Relaxed structures from a DFT study of C on N's site next to a vacancy of Al in AlN (P63mc)

They can include metastable forms and reference structures, such as a clean host or a free molecule. Learned potentials proposed many of the starting structures, and made any amorphous part.

A periodic cell (Al79CN79, charge -3, net moment 1 μB), relaxed in HSE06:
159
Lattice="-12.4285 0 0 6.2142 -5.3817 9.9579 -1.5536 13.4542 0" pbc="T T T"
Al -12.426 1.808 0
Al -9.325 1.794 0
Al -6.22 1.799 0.007
Al -3.109 1.812 0.006
Al -7.775 4.486 0.002
Al -4.668 4.493 0.008
Al -1.547 4.487 0.001
Al -6.224 7.169 0.005
Al -3.105 7.17 0.007
Al -7.773 9.86 0.003
Al -1.538 9.853 0.006
Al -12.421 12.548 0.003
Al -9.327 12.551 0.008
Al -6.228 12.55 0
N -1.556 -0.895 1.819
N -10.865 -0.894 1.902
N -7.77 -0.904 1.908
N -4.673 -0.891 1.902
N -9.317 1.789 1.897
N -6.22 1.797 1.904
N -3.115 1.809 1.908
N 0.012 1.804 1.901
N -10.863 4.471 1.857
N -7.775 4.474 1.879
N -4.665 4.488 1.907
N -1.544 4.49 1.903
N -9.296 7.188 1.86
N -6.209 7.177 1.881
N -3.104 7.166 1.902
N -0.004 7.184 1.858
N -10.886 9.862 1.876
N -7.758 9.865 1.881
N -4.661 9.852 1.901
N -1.553 9.854 1.904
Al -1.551 0.881 2.436
Al -4.647 11.666 2.435
Al -1.571 11.668 2.438
Al -10.871 0.896 2.488
Al -7.769 0.889 2.494
Al -4.663 0.899 2.486
Al -9.322 3.595 2.499
Al -6.229 3.599 2.508
Al -3.102 3.601 2.496
Al 0.024 3.602 2.498
Al -10.839 6.297 2.492
Al -4.674 6.288 2.509
Al -1.53 6.292 2.501
Al -6.224 8.961 2.492
Al -3.107 8.964 2.488
Al 0.009 8.961 2.5
Al -10.876 11.639 2.505
Al -7.769 11.641 2.504
Al -7.779 6.283 2.556
Al -9.323 8.957 2.554
N -7.593 6.164 4.34
N -9.331 9.179 4.34
N -9.352 -1.761 4.398
N -6.184 -1.769 4.396
N -3.1 -1.794 4.361
N -0.016 -1.776 4.363
N -7.759 0.874 4.392
N -4.644 0.898 4.385
N -1.557 0.893 4.359
N 1.55 0.898 4.389
N -9.294 3.532 4.392
N -6.191 3.542 4.398
N -3.092 3.604 4.392
N 0.002 3.563 4.393
C 1.465 6.224 4.386
N -4.627 6.291 4.399
N -1.564 6.302 4.396
N -6.21 8.971 4.387
N -3.11 8.98 4.391
N -0.03 9.018 4.396
Al -7.766 -0.927 4.968
Al -4.646 -0.897 4.961
Al -1.561 -0.894 4.95
Al 1.538 -0.893 4.968
Al -9.31 1.772 4.981
Al -6.206 1.775 4.975
Al -3.097 1.805 4.954
Al -0.006 1.788 4.962
Al -7.763 4.502 4.97
Al -4.667 4.497 4.966
Al -1.523 4.51 4.972
Al 1.598 4.457 5.014
Al -6.249 7.156 4.969
Al -3.104 7.186 4.982
Al 0.006 7.227 5.018
Al -7.798 9.844 4.967
Al -4.673 9.865 4.961
Al -1.564 9.89 4.97
Al 1.572 9.857 4.973
N -6.206 -3.581 6.882
N -3.109 -3.589 6.871
N -0.012 -3.574 6.881
N 3.089 -3.573 6.891
N -7.768 -0.905 6.876
N -4.651 -0.896 6.867
N -1.558 -0.897 6.858
N 1.542 -0.893 6.877
N -6.209 1.779 6.876
N -3.101 1.797 6.858
N -0.006 1.781 6.867
N 3.111 1.776 6.884
N 1.558 4.433 6.922
N -7.765 4.46 6.884
N -4.659 4.485 6.87
N -1.547 4.491 6.876
N -6.206 7.176 6.884
N -3.112 7.181 6.886
N -0.039 7.203 6.926
N 3.099 7.171 7.318
Al 1.545 6.272 7.429
Al -6.21 -1.801 7.453
Al -3.106 -1.8 7.453
Al -0.007 -1.788 7.465
Al 3.101 -1.794 7.464
Al -7.764 0.885 7.463
Al -4.651 0.895 7.455
Al -1.556 0.893 7.454
Al 1.55 0.897 7.465
Al -6.215 3.584 7.454
Al -3.104 3.594 7.45
Al -0.001 3.577 7.47
Al 3.118 3.579 7.482
Al -7.777 6.274 7.451
Al -4.668 6.282 7.462
Al -1.561 6.286 7.479
Al -6.226 8.961 7.459
Al -3.112 8.972 7.466
Al -0.003 8.982 7.482
Al 3.101 8.964 7.452
N -3.102 -1.8 9.346
N -4.649 0.897 9.345
N -1.554 0.888 9.343
N -6.204 3.574 9.348
N -3.107 3.588 9.341
N -4.659 -4.484 9.369
N -1.555 -4.485 9.371
N 1.547 -4.473 9.387
N 4.658 -4.406 9.396
N -6.208 -1.779 9.354
N -0.003 -1.789 9.365
N 3.098 -1.772 9.372
N 1.55 0.898 9.364
N 4.661 0.893 9.359
N -0.016 3.568 9.363
N 3.113 3.576 9.383
N -7.705 6.236 9.393
N 1.481 6.235 9.389
N -4.651 6.276 9.364
N -1.574 6.275 9.375
Al 3.1 7.171 9.714
Al -4.652 -0.895 9.942
Al -6.206 1.791 9.943
Al -3.097 1.8 9.954
Al -4.66 4.477 9.953
Al 1.54 4.471 9.956

A periodic cell (Al79CN79, charge +1, net moment 1 μB), relaxed in HSE06:
159
Lattice="-12.4285 0 0 6.2142 -5.3817 9.9579 -1.5536 13.4542 0" pbc="T T T"
Al -9.324 1.796 0.009
Al -6.223 1.802 0.008
Al -10.898 4.442 0.013
Al -7.807 4.484 0.012
Al -4.671 4.489 0.01
Al -6.266 7.173 0.024
Al -3.107 7.174 0.005
Al -7.792 9.84 0.007
Al -10.874 9.88 0.001
Al -4.666 9.857 0
Al -6.213 12.548 0
Al -9.322 12.563 0.006
N -10.874 4.359 1.839
C -10.579 7.058 1.753
N -12.011 7.201 1.846
N -10.876 -0.894 1.895
N -7.752 -0.891 1.903
N -4.649 -0.908 1.899
N -1.547 -0.923 1.893
N -9.303 1.774 1.908
N -6.209 1.806 1.905
N -3.1 1.795 1.897
N -0.021 1.762 1.896
N -7.789 4.504 1.915
N -4.654 4.493 1.907
N -1.522 4.489 1.894
N -6.257 7.165 1.929
N -3.015 7.162 1.912
N -7.781 9.835 1.913
N -4.648 9.839 1.901
N -1.504 9.834 1.897
N -10.842 9.923 1.912
Al -10.879 0.908 2.479
Al -7.76 0.904 2.488
Al -4.655 0.901 2.479
Al -1.554 0.88 2.483
Al -9.365 3.595 2.464
Al -6.218 3.601 2.486
Al -3.091 3.594 2.478
Al 0.047 3.579 2.452
Al -1.434 6.242 2.483
Al -4.636 6.281 2.486
Al -6.21 8.963 2.506
Al -3.074 8.962 2.488
Al 0.075 9.014 2.501
Al -4.649 11.643 2.483
Al -10.871 11.714 2.499
Al -7.761 11.665 2.484
Al -1.54 11.656 2.486
Al -7.788 6.242 2.579
Al -9.336 9.104 2.624
N -9.676 7.114 2.741
N -9.326 -1.766 4.399
N -6.208 -1.779 4.375
N -3.09 -1.804 4.375
N 0.01 -1.793 4.389
N -7.769 0.905 4.386
N -4.658 0.904 4.381
N -1.558 0.889 4.385
N 1.547 0.909 4.393
N -9.319 3.604 4.394
N -6.213 3.603 4.383
N -3.095 3.6 4.381
N -0.007 3.578 4.386
N -7.73 6.277 4.442
N -4.635 6.29 4.383
N -1.493 6.284 4.37
N -6.201 8.976 4.399
N -3.078 8.968 4.387
N 0.04 8.968 4.395
N -9.295 9.086 4.481
Al -4.646 -0.902 4.942
Al -9.283 7.247 4.85
Al -7.758 -0.884 4.981
Al -1.552 -0.898 4.981
Al 1.55 -0.877 4.992
Al -9.32 1.786 4.978
Al -6.219 1.805 4.952
Al -3.103 1.799 4.96
Al -0.016 1.775 4.985
Al 1.542 4.354 5.01
Al -7.761 4.48 4.999
Al -4.654 4.49 4.967
Al -1.545 4.476 4.979
Al -6.181 7.188 5
Al -3.09 7.18 4.972
Al -0.063 7.234 5.049
Al -7.718 9.913 5.025
Al -4.64 9.866 4.979
Al -1.547 9.883 4.989
Al 1.559 9.923 5.034
N -4.661 -0.938 6.817
N -6.238 1.806 6.843
N -9.347 7.171 6.794
N -6.2 -3.591 6.9
N -3.094 -3.598 6.872
N 0.007 -3.583 6.883
N 3.096 -3.572 6.91
N -7.769 -0.893 6.88
N -1.557 -0.89 6.884
N 1.546 -0.887 6.894
N -3.121 1.795 6.861
N -0.024 1.789 6.898
N 3.093 1.793 6.886
N -7.773 4.481 6.888
N -4.661 4.492 6.867
N -1.558 4.486 6.879
N 1.542 4.477 6.878
N -6.206 7.179 6.888
N -3.092 7.172 6.87
N -0.006 7.182 6.902
Al -4.692 0.855 7.349
Al -6.21 3.591 7.45
Al -7.776 6.285 7.438
Al 3.107 8.967 7.449
Al -6.212 -1.796 7.469
Al -3.112 -1.802 7.459
Al -0.008 -1.784 7.482
Al 3.105 -1.775 7.487
Al -7.772 0.9 7.46
Al -1.587 0.897 7.486
Al 1.538 0.903 7.488
Al -3.121 3.584 7.453
Al -0.021 3.579 7.486
Al 3.113 3.581 7.479
Al -4.656 6.281 7.469
Al -1.565 6.267 7.493
Al 1.561 6.278 7.456
Al -6.201 8.973 7.483
Al -3.102 8.969 7.474
Al -0.002 8.99 7.501
N -4.753 0.792 9.186
N -6.242 -1.822 9.347
N -3.108 -1.808 9.345
N -7.772 6.274 9.349
N -4.658 -4.488 9.374
N -1.55 -4.487 9.369
N 1.546 -4.486 9.385
N 4.652 -4.506 9.351
N -0.018 -1.777 9.383
N 3.098 -1.785 9.383
N -1.651 0.922 9.431
N 1.526 0.912 9.397
N 4.658 0.903 9.381
N -6.202 3.584 9.356
N -3.135 3.566 9.369
N -0.016 3.581 9.382
N 3.105 3.585 9.374
N -4.657 6.281 9.367
N -1.559 6.26 9.385
N 1.552 6.267 9.354
Al -3.323 1.747 9.829
Al 4.67 -0.906 9.949
Al -6.178 1.771 9.855
Al 4.67 4.48 9.94
Al -6.218 7.178 9.949
Al -6.222 -3.6 9.954
Al 3.112 -3.59 9.955
Al 3.106 7.165 9.953

A periodic cell (Al79CN79, charge +3, net moment 1 μB), relaxed in HSE06:
159
Lattice="-12.4285 0 0 6.2142 -5.3817 9.9579 -1.5536 13.4542 0" pbc="T T T"
Al -6.175 1.802 0.008
Al -10.89 4.414 0.032
Al -7.775 4.486 0.001
Al -4.696 4.508 0.008
Al -12.444 7.153 0.009
Al -3.112 7.174 0.001
Al -7.762 9.861 0.035
Al -1.551 9.859 0
Al -9.304 12.556 0
Al -6.178 12.582 -0.001
Al -3.041 12.599 0.028
Al -9.172 1.835 0.068
Al -3.134 1.884 0.069
Al -1.651 4.48 0.072
Al -12.388 12.42 0.063
N -10.86 -0.885 1.895
N -7.775 -0.881 1.891
N -4.634 -0.87 1.895
N -1.54 -0.856 1.884
N -9.321 1.783 1.899
N -6.21 1.79 1.9
N -3.101 1.809 1.924
N -10.911 4.456 1.888
N -7.79 4.465 1.895
N -4.666 4.479 1.907
N -1.564 4.486 1.927
N -9.344 7.135 1.888
N -6.214 7.153 1.893
N -3.107 7.18 1.902
N -0.01 7.175 1.903
N -10.896 9.874 1.89
N -4.633 9.89 1.888
N -1.55 9.893 1.892
N 0.011 1.79 2.083
N -7.768 9.865 2.069
Al -9.406 8.908 2.428
Al -6.125 8.925 2.427
Al -7.755 11.758 2.434
Al -10.909 0.922 2.516
Al -7.761 0.907 2.508
Al -4.646 0.922 2.508
Al -1.515 0.939 2.525
Al -0.022 3.54 2.527
Al -9.347 3.585 2.51
Al -6.221 3.587 2.497
Al -3.113 3.596 2.534
Al -10.907 6.249 2.49
Al -7.774 6.258 2.476
Al -4.65 6.265 2.492
Al -1.558 6.278 2.511
Al -3.087 8.973 2.484
Al -0.019 8.968 2.487
Al -10.868 11.664 2.496
Al -4.637 11.685 2.48
Al -1.555 11.683 2.503
Al -7.772 9.867 4.272
N -9.321 -1.795 4.382
N -6.211 -1.764 4.378
N -3.099 -1.793 4.381
N 0.001 -1.786 4.39
N -7.766 0.904 4.393
N -4.662 0.907 4.401
N -1.58 0.889 4.436
N 1.582 0.884 4.424
N -9.332 3.588 4.4
N -6.217 3.589 4.397
N -3.109 3.592 4.421
N -0.008 3.617 4.437
N -7.766 6.273 4.38
N -4.657 6.277 4.399
N -1.557 6.283 4.407
N 1.547 6.271 4.39
N -9.346 8.949 4.372
N -6.191 8.959 4.382
N -3.102 8.972 4.39
N -0.004 8.968 4.385
Al -4.635 -0.88 4.948
Al 0.001 1.798 4.943
Al -9.325 7.144 4.942
Al -6.212 7.153 4.946
Al -4.639 9.878 4.946
Al 1.533 9.876 4.948
Al -7.789 -0.882 4.956
Al -1.548 -0.887 4.991
Al 1.552 -0.889 4.989
Al -9.323 1.794 4.997
Al -6.215 1.799 4.986
Al -3.107 1.8 5.006
Al -7.772 4.473 4.977
Al -4.662 4.479 4.991
Al -1.555 4.491 5.01
Al 1.541 4.481 5.003
Al -3.101 7.175 4.982
Al -0.005 7.172 4.982
Al -1.549 9.874 4.973
N -3.104 -3.588 6.872
N 0.007 -3.583 6.878
N 3.111 -3.577 6.85
N -7.777 -0.9 6.856
N -4.643 -0.896 6.858
N -1.558 -0.907 6.892
N 1.549 -0.9 6.885
N -6.219 1.784 6.888
N -3.116 1.797 6.913
N -0.002 1.799 6.882
N 3.112 1.796 6.895
N -7.764 4.487 6.882
N -4.661 4.479 6.898
N -1.558 4.491 6.917
N 1.557 4.488 6.91
N -9.311 7.16 6.855
N -6.211 7.175 6.872
N -3.1 7.176 6.893
N 0.007 7.182 6.894
Al -6.202 -1.675 7.362
Al -7.762 6.265 7.448
Al -6.128 8.921 7.378
Al 3.016 8.9 7.359
Al -3.097 -1.791 7.455
Al 0 -1.79 7.472
Al 3.086 -1.78 7.466
Al -7.778 0.905 7.473
Al -4.663 0.907 7.467
Al -1.548 0.899 7.458
Al 1.545 0.904 7.46
Al -6.216 3.579 7.467
Al -3.101 3.587 7.491
Al -0.004 3.584 7.479
Al 3.11 3.586 7.471
Al -4.638 6.262 7.456
Al -1.543 6.275 7.488
Al 1.551 6.272 7.465
Al -3.078 8.964 7.454
Al -0.002 8.976 7.461
N -6.197 -3.594 7.605
C -6.708 -3.3 8.92
N 4.769 -4.199 9.307
N -6.413 -2.026 9.308
N -7.742 6.331 9.349
N -1.522 -4.492 9.357
N 1.608 -4.464 9.365
N -3.153 -1.84 9.353
N -0.02 -1.798 9.373
N 3.062 -1.768 9.363
N -4.704 0.811 9.368
N -1.564 0.883 9.367
N 1.548 0.907 9.366
N 4.662 0.854 9.374
N -6.217 3.575 9.37
N -3.099 3.569 9.417
N 0.006 3.61 9.411
N 3.121 3.595 9.37
N -4.638 6.268 9.36
N -1.528 6.276 9.414
N 1.62 6.351 9.367
Al -3.128 1.745 9.947
Al -0.003 1.789 9.946
Al 1.584 4.514 9.945
Al -4.663 4.457 9.953

A periodic cell (Al79CN79, charge +2), relaxed in HSE06:
159
Lattice="-12.4285 0 0 6.2142 -5.3817 9.9579 -1.5536 13.4542 0" pbc="T T T"
Al -9.303 1.724 0.003
Al -6.191 1.799 0.006
Al -10.888 4.4 0.027
Al -4.698 4.509 0.005
Al -12.442 7.156 0.007
Al -7.76 9.858 0.031
Al -12.356 12.586 -0.001
Al -3.028 12.603 0.024
Al -3.135 1.883 0.067
Al -1.648 4.481 0.069
N -10.859 -0.876 1.879
N -7.771 -0.884 1.888
N -4.632 -0.873 1.895
N -1.542 -0.856 1.883
N -9.329 1.777 1.883
N -6.208 1.792 1.901
N -3.104 1.81 1.925
N -10.912 4.456 1.886
N -7.789 4.465 1.895
N -4.666 4.483 1.906
N -1.567 4.49 1.927
N -9.341 7.134 1.888
N -6.213 7.15 1.881
N -3.108 7.183 1.901
N -0.009 7.174 1.901
N -10.894 9.871 1.891
N -4.631 9.89 1.876
N -1.549 9.893 1.892
N 0.003 1.794 2.111
N -7.766 9.863 2.054
Al -9.401 8.911 2.425
Al -6.124 8.924 2.42
Al -7.756 11.752 2.431
Al -10.906 0.92 2.511
Al -7.772 0.912 2.486
Al -4.65 0.92 2.506
Al -1.52 0.936 2.528
Al -0.022 3.543 2.529
Al -9.345 3.568 2.49
Al -6.222 3.587 2.493
Al -3.115 3.597 2.532
Al -10.904 6.247 2.486
Al -7.769 6.257 2.476
Al -4.653 6.27 2.495
Al -1.56 6.282 2.509
Al -3.088 8.979 2.485
Al -0.018 8.97 2.483
Al -10.878 11.671 2.474
Al -4.634 11.679 2.481
Al -1.54 11.691 2.483
N -6.185 8.955 4.348
Al -7.761 9.861 4.289
N -9.322 -1.795 4.372
N -6.21 -1.768 4.376
N -3.101 -1.803 4.383
N 0.002 -1.786 4.381
N -7.766 0.905 4.383
N -4.663 0.904 4.4
N -1.587 0.884 4.44
N 1.582 0.885 4.427
N -9.329 3.59 4.391
N -6.215 3.59 4.394
N -3.11 3.593 4.421
N -0.009 3.623 4.44
N -7.758 6.279 4.381
N -4.66 6.282 4.4
N -1.557 6.285 4.405
N 1.55 6.273 4.388
N -9.341 8.951 4.37
N -3.107 8.974 4.391
N -0.004 8.968 4.383
Al -7.789 -0.882 4.946
Al -4.633 -0.884 4.949
Al -0.001 1.796 4.93
Al -9.319 7.145 4.942
Al 1.535 9.878 4.942
Al -1.551 -0.897 4.99
Al 1.552 -0.891 4.981
Al -9.321 1.796 4.989
Al -6.217 1.798 4.979
Al -3.11 1.799 5.007
Al -7.77 4.48 4.973
Al -4.663 4.485 4.992
Al -1.556 4.494 5.011
Al 1.546 4.481 4.999
Al -6.209 7.176 4.978
Al -3.103 7.179 4.985
Al -0.003 7.174 4.98
Al -4.657 9.864 4.977
Al -1.553 9.875 4.969
N 3.115 -3.579 6.847
N -7.775 -0.9 6.85
N -3.114 -3.604 6.886
N 0.011 -3.584 6.873
N -4.642 -0.897 6.856
N -1.56 -0.915 6.891
N 1.55 -0.901 6.88
N -6.218 1.784 6.884
N -3.117 1.795 6.913
N -0.004 1.796 6.877
N 3.115 1.799 6.891
N -7.76 4.493 6.879
N -4.658 4.478 6.896
N -1.557 4.489 6.916
N 1.56 4.488 6.907
N -9.308 7.16 6.852
N -6.202 7.193 6.886
N -3.093 7.174 6.892
N 0.011 7.181 6.891
Al -6.199 -1.687 7.359
Al 3.029 8.903 7.358
Al -3.1 -1.811 7.462
Al -0.001 -1.793 7.472
Al 3.089 -1.782 7.462
Al -7.776 0.904 7.47
Al -4.663 0.902 7.467
Al -1.55 0.891 7.456
Al 1.547 0.904 7.452
Al -6.214 3.582 7.467
Al -3.102 3.587 7.493
Al -0.001 3.582 7.473
Al 3.118 3.59 7.47
Al -7.745 6.278 7.455
Al -4.639 6.265 7.466
Al -1.541 6.275 7.488
Al 1.558 6.274 7.464
Al -3.08 8.965 7.463
Al 0 8.976 7.461
N -6.203 -3.59 7.612
Al -6.076 8.892 7.655
C -6.711 -3.297 8.918
N 4.764 -4.198 9.313
N -6.416 -2.02 9.313
N -1.51 -4.495 9.361
N 1.608 -4.463 9.365
N -3.16 -1.862 9.357
N -0.016 -1.798 9.371
N 3.062 -1.766 9.361
N -4.705 0.808 9.368
N -1.566 0.87 9.365
N 1.552 0.908 9.359
N 4.662 0.856 9.371
N -6.214 3.574 9.368
N -3.099 3.564 9.417
N 0.01 3.605 9.404
N 3.132 3.603 9.367
N -7.724 6.348 9.354
N -4.626 6.258 9.365
N -1.517 6.271 9.411
N 1.625 6.354 9.364
Al -3.126 1.74 9.945
Al -0.006 1.782 9.938
Al 1.589 4.516 9.938
Al -3.085 7.172 9.948
Al -1.577 -0.925 9.955
Al 3.105 1.8 9.956
Al -4.666 4.471 9.952
Al 4.679 4.506 9.955
Al 0.041 7.201 9.956

A periodic cell (Al79CN79, charge +1, net moment 1 μB), relaxed in HSE06:
159
Lattice="-12.4285 0 0 6.2142 -5.3817 9.9579 -1.5536 13.4542 0" pbc="T T T"
Al -6.188 1.799 0.006
Al -3.103 1.862 0.039
Al -10.935 4.361 0.022
Al -4.69 4.504 0.002
Al -1.615 4.463 0.041
Al -12.442 7.153 0.004
Al -7.76 9.855 0.025
Al -3.018 12.665 0.019
N -10.858 -0.876 1.878
N -7.769 -0.886 1.885
N -4.635 -0.875 1.893
N -1.542 -0.862 1.895
N -9.329 1.776 1.883
N -6.209 1.793 1.902
N -3.106 1.809 1.916
N -10.906 4.459 1.897
N -7.788 4.467 1.896
N -4.667 4.484 1.905
N -1.567 4.49 1.918
N -9.339 7.138 1.885
N -6.215 7.154 1.882
N -3.109 7.185 1.9
N -0.008 7.174 1.901
N -10.892 9.869 1.889
N -4.636 9.888 1.879
N -1.548 9.892 1.893
N -7.766 9.863 2.029
N 0.002 1.794 2.154
Al -9.391 8.917 2.424
Al -6.135 8.93 2.423
Al -7.756 11.741 2.43
Al -10.903 0.918 2.513
Al -7.773 0.91 2.484
Al -4.649 0.919 2.501
Al -1.528 0.931 2.526
Al -9.347 3.57 2.487
Al -6.222 3.587 2.491
Al -3.111 3.594 2.518
Al -0.021 3.552 2.527
Al -10.899 6.247 2.484
Al -7.772 6.259 2.477
Al -4.654 6.271 2.491
Al -1.56 6.278 2.501
Al -3.09 8.981 2.482
Al -0.016 8.969 2.482
Al -10.878 11.671 2.472
Al -4.634 11.68 2.48
Al -1.542 11.692 2.481
Al -7.765 9.864 4.35
N -9.322 -1.795 4.369
N -6.214 -1.767 4.365
N -3.109 -1.804 4.385
N 0.001 -1.786 4.383
N -7.766 0.904 4.382
N -4.667 0.901 4.398
N -1.594 0.881 4.443
N 1.587 0.882 4.431
N -9.328 3.59 4.393
N -6.217 3.591 4.394
N -3.111 3.591 4.415
N -0.009 3.63 4.444
N -7.762 6.283 4.382
N -4.66 6.283 4.397
N -1.558 6.286 4.401
N 1.553 6.279 4.388
N -9.344 8.954 4.359
N -6.189 8.956 4.352
N -3.108 8.974 4.388
N -0.004 8.968 4.381
Al -0.003 1.797 4.912
Al 1.537 9.877 4.949
Al -7.789 -0.883 4.952
Al -4.644 -0.888 4.962
Al -1.557 -0.899 4.99
Al 1.553 -0.894 4.984
Al -9.32 1.796 4.991
Al -6.219 1.797 4.98
Al -3.116 1.797 5.007
Al -7.771 4.484 4.975
Al -4.663 4.485 4.988
Al -1.559 4.494 5.007
Al 1.548 4.488 4.998
Al -9.32 7.158 4.957
Al -6.211 7.174 4.981
Al -3.103 7.18 4.983
Al -0.002 7.175 4.98
Al -4.657 9.865 4.981
Al -1.553 9.875 4.97
N 3.109 -3.575 6.843
N -7.782 -0.896 6.846
N -3.108 -3.605 6.884
N 0.009 -3.585 6.872
N -4.664 -0.906 6.862
N -1.568 -0.917 6.892
N 1.546 -0.901 6.882
N -6.221 1.788 6.883
N -3.124 1.791 6.912
N -0.007 1.797 6.87
N 3.113 1.803 6.892
N -7.761 4.5 6.881
N -4.658 4.478 6.892
N -1.56 4.488 6.913
N 1.562 4.496 6.906
N -9.309 7.183 6.858
N -6.197 7.186 6.883
N -3.092 7.173 6.889
N 0.01 7.181 6.889
Al -6.226 -1.712 7.422
Al 1.545 0.905 7.449
Al 3.039 8.939 7.422
Al -3.116 -1.813 7.468
Al -0.005 -1.794 7.473
Al 3.091 -1.784 7.465
Al -7.778 0.901 7.471
Al -4.672 0.89 7.474
Al -1.552 0.89 7.452
Al -6.216 3.584 7.468
Al -3.106 3.583 7.492
Al 0.001 3.583 7.467
Al 3.117 3.596 7.472
Al -7.751 6.292 7.462
Al -4.64 6.266 7.467
Al -1.54 6.276 7.486
Al 1.566 6.287 7.47
Al -3.083 8.966 7.465
Al 0.003 8.979 7.462
N -6.185 -3.6 7.583
Al -6.098 8.904 7.639
C -6.525 -3.403 9.042
N 4.743 -4.269 9.331
N -6.366 -1.965 9.331
N -1.505 -4.496 9.362
N 1.6 -4.464 9.364
N -3.16 -1.867 9.363
N -0.017 -1.796 9.372
N 3.067 -1.769 9.36
N -4.706 0.803 9.373
N -1.566 0.869 9.362
N 1.551 0.908 9.358
N 4.658 0.864 9.372
N -6.215 3.576 9.368
N -3.1 3.559 9.411
N 0.013 3.604 9.397
N 3.132 3.607 9.369
N -4.621 6.252 9.365
N -1.516 6.269 9.405
N -7.72 6.351 9.36
N 1.629 6.356 9.37
Al -3.132 1.732 9.942
Al -0.007 1.782 9.936
Al 1.59 4.526 9.938
Al -6.136 7.218 9.948
Al -3.083 7.171 9.946
Al -3.099 -3.669 9.953
Al -1.586 -0.929 9.953
Al 3.106 1.8 9.954
Al -4.665 4.469 9.951
Al 4.679 4.518 9.954
Al 0.044 7.201 9.953

A periodic cell (Al79CN79), relaxed in HSE06:
159
Lattice="-12.4285 0 0 6.2142 -5.3817 9.9579 -1.5536 13.4542 0" pbc="T T T"
Al -12.436 1.785 0.001
Al -9.325 1.798 0.011
Al -6.223 1.803 0.008
Al -10.9 4.443 0.003
Al -7.81 4.485 0.011
Al -4.672 4.491 0.01
Al -6.269 7.172 0.024
Al -3.105 7.173 0.007
Al -7.795 9.836 0.009
Al -10.874 9.875 0.004
Al -9.323 12.56 0.006
C -10.557 7.047 1.695
N -10.873 4.361 1.825
N -12.001 7.206 1.83
N -10.874 -0.893 1.899
N -7.755 -0.888 1.905
N -4.652 -0.907 1.902
N -1.543 -0.922 1.897
N -9.305 1.781 1.909
N -6.212 1.809 1.907
N -3.099 1.797 1.901
N -0.017 1.769 1.9
N -7.791 4.51 1.91
N -4.654 4.495 1.907
N -1.519 4.492 1.892
N -6.253 7.165 1.928
N -3.013 7.159 1.913
N -7.781 9.838 1.917
N -4.646 9.837 1.903
N -1.497 9.828 1.902
N -10.839 9.922 1.913
Al -10.878 0.911 2.484
Al -7.765 0.908 2.491
Al -4.657 0.903 2.477
Al -1.55 0.882 2.485
Al -9.37 3.606 2.477
Al -6.224 3.61 2.485
Al -3.087 3.599 2.479
Al 0.054 3.589 2.467
Al -1.425 6.246 2.495
Al -4.637 6.284 2.491
Al -6.211 8.962 2.506
Al -3.071 8.959 2.491
Al 0.085 8.999 2.516
Al -4.647 11.642 2.479
Al -1.536 11.649 2.49
Al -10.871 11.707 2.503
Al -7.764 11.663 2.484
Al -7.805 6.26 2.574
Al -9.334 9.091 2.636
N -9.628 7.15 2.657
N -9.328 -1.772 4.403
N -6.217 -1.789 4.376
N -3.089 -1.806 4.372
N 0.014 -1.805 4.393
N -7.78 0.91 4.387
N -4.661 0.902 4.381
N -1.551 0.893 4.387
N 1.546 0.908 4.394
N -9.339 3.623 4.399
N -6.218 3.608 4.382
N -3.096 3.602 4.38
N 0.008 3.597 4.392
N -7.763 6.281 4.44
N -4.639 6.295 4.387
N -1.481 6.287 4.376
N 0.046 8.943 4.404
N -6.206 8.975 4.399
N -3.08 8.966 4.387
N -9.313 9.055 4.492
Al -9.411 7.17 4.844
Al -4.651 -0.911 4.933
Al -6.227 1.809 4.945
Al -7.765 -0.883 4.98
Al -1.546 -0.9 4.976
Al 1.55 -0.879 4.992
Al -9.336 1.815 4.978
Al -3.1 1.801 4.955
Al -0.004 1.802 4.984
Al -7.777 4.488 4.995
Al -4.656 4.494 4.965
Al -1.535 4.483 4.977
Al 1.537 4.535 4.988
Al 0.082 7.137 5.029
Al -6.207 7.183 4.998
Al -3.07 7.176 4.972
Al -7.739 9.889 5.025
Al -4.641 9.86 4.976
Al -1.531 9.855 4.989
Al 1.553 9.906 5.037
N -4.662 -0.943 6.806
N -6.241 1.807 6.833
N -9.333 7.176 6.839
N -6.201 -3.592 6.901
N -3.095 -3.601 6.87
N 0.006 -3.584 6.887
N 3.095 -3.573 6.918
N -7.771 -0.892 6.879
N -1.557 -0.891 6.879
N 1.546 -0.887 6.895
N -3.121 1.794 6.855
N -0.024 1.79 6.898
N 3.092 1.794 6.887
N -7.774 4.482 6.889
N -4.661 4.49 6.865
N -1.559 4.485 6.88
N 1.543 4.473 6.902
N -6.207 7.177 6.889
N -3.094 7.17 6.874
N -0.01 7.181 6.922
Al -4.697 0.852 7.329
Al -6.214 3.592 7.446
Al -3.118 3.585 7.45
Al -7.782 6.288 7.444
Al -6.214 -1.798 7.463
Al -3.112 -1.804 7.452
Al -0.008 -1.787 7.479
Al 3.104 -1.779 7.488
Al -7.775 0.902 7.456
Al -1.585 0.898 7.478
Al 1.537 0.906 7.486
Al -0.011 3.584 7.482
Al 3.102 3.586 7.475
Al -4.656 6.281 7.466
Al -1.556 6.272 7.489
Al 1.563 6.279 7.458
Al -6.204 8.97 7.481
Al -3.102 8.966 7.472
Al -0.004 8.975 7.497
Al 3.109 8.958 7.454
N -4.763 0.781 9.156
N -6.244 -1.823 9.341
N -3.109 -1.809 9.336
N -4.658 -4.489 9.376
N -1.552 -4.487 9.371
N 1.545 -4.484 9.391
N 4.653 -4.501 9.363
N -0.019 -1.777 9.382
N 3.098 -1.783 9.385
N -1.652 0.919 9.421
N 1.526 0.912 9.397
N 4.658 0.903 9.376
N -6.2 3.581 9.351
N -3.136 3.56 9.365
N -0.019 3.579 9.385
N 3.109 3.582 9.379
N -7.766 6.269 9.361
N -4.657 6.279 9.368
N -1.564 6.257 9.389
N 1.552 6.267 9.371
Al -3.332 1.734 9.812
Al 4.672 -0.904 9.95
Al -6.174 1.768 9.853
Al 4.674 4.475 9.945
Al 3.111 -3.589 9.956
Al 1.548 4.473 9.955
Al -6.216 7.175 9.953
Al 0 7.165 9.956
Al 3.108 7.164 9.952
